First-principles data

## B2 TaRu (space group Pm-3m)
PBE results
average DOS within approximately ±0.2 eV of the Fermi level: 1.552 states/eV per atom
average Fermi velocity: 3.351 10⁵ m/s